Calculated properties

Within r2SCAN, YSc2ZrO (P4/mmm) is found to have a net spin moment of 0.21 μB/atom. Co3Rh3Pt2 (Pmmm) was studied in r2SCAN, where its density of states at the Fermi level with spin-orbit coupling equals 0.91 per eV per atom and its E_coh (SOC) equals 5.04 eV per atom. Sc4RhIn12 (Im-3m) was studied in r2SCAN, where its shear modulus equals 31.3 GPa, its E-modulus equals 82.2 GPa, its Poisson's ratio ν equals 0.31, its theoretical density equals 7.19 g/cc, its bulk modulus of elasticity equals 72.6 GPa and its universal elastic anisotropy (AU) equals 0.09. Within r²SCAN+rVV10, C30H22Co2N4O10 (P-1) is found to have an energy separation between the spin-up and spin-down valence band maxima of 0.29 eV and an energy of the other spin channel's band edge above the conduction band minimum of 0.13 eV. CaIrZnAl (Amm2) was studied in r2SCAN, where its plasma frequency ωp equals 3.70 eV, its Fermi velocity vF (rms) equals 5.27 ×10⁵ m/s, its resistivity–mean free path product (ρλ) equals 21.2 ×10⁻¹⁶ Ω m², its minimum plasma energy ħω_p equals 1.98 eV, its ωp,max equals 4.61 eV and its resistivity × MFP along the best axis equals 13.7 ×10⁻¹⁶ Ω m². lanthanum chromate(V) (I41/amd) was studied in HSE06, where its theoretical minimum direct energy gap equals 2.24 eV. gallium antimonate (P21/c) was studied in r²SCAN + spin-orbit coupling, where its valence-band spin splitting Δv equals 0.00 meV, its spin-splitting parameter α of the valence band equals 0.00 eV Å, its spin splitting ΔCB equals 0.00 meV and its conduction band spin splitting parameter αc equals 0.00 eV Å. La3NS3 (Pnma) was studied in r2SCAN, where its average Bader volume of La equals 21.3 Å³, its average Bader volume of N equals 16.4 Å³ and its average Bader volume of S equals 29.9 Å³. Within r²SCAN+rVV10, C8H20I4N2Pb (P21/c) is found to have an enthalpy of formation of -0.24 eV per atom. Ti2CoNi (P4/mmm) was studied in r2SCAN, where its mean Bader charge on titanium atoms equals 1.31 e, its mean Bader charge on cobalt atoms equals -1.23 e and its mean Bader charge on nickel atoms equals -1.40 e. Ba2Cu6As5 (I4/mmm) was studied in r2SCAN, where its width of the photon-energy range with hyperbolic dispersion equals 0.00 eV and its average imaginary part of the interband relative permittivity (800–2500 nm) equals 20. YSc2As3 (P-3m1) was studied in r2SCAN, where its CIELAB lightness equals 70, its a* equals 0.00, its b* coordinate in CIELAB colour space equals 1 and its chroma (C*ab) equals 1. Ba6Bi2SbP (P21/c) was studied in r²SCAN+rVV10, where its elastic modulus c11 equals 34.2 GPa, its elastic modulus c12 equals 23.1 GPa, its elastic modulus c13 equals 18.2 GPa, its elastic modulus c22 equals 52.5 GPa, its elastic modulus c23 equals 17.8 GPa and its elastic modulus c33 equals 32.5 GPa. RbAgAu2S2 (C2/m) was studied in r²SCAN+rVV10, where its enthalpy of formation equals -0.49 eV per atom. Within r²SCAN+U, CrO(PO4) (Pnma) is found to have a K0 of 40 GPa. TiVRu2 (Fm-3m) was studied in r2SCAN, where its interband ε2 at 3 eV equals 31 and its interband ε2 at 5 eV equals 14.